Calculated properties

ordered Zn0.5Hg0.5Se [P2_1/m], in the ZnHgS2 lattice by r²SCAN+rVV10 → computed smallest direct gap 0.645 eV
Cs6O2ClBr [Cmmm] by hybrid DFT (HSE06) → computed smallest direct gap 1.710 eV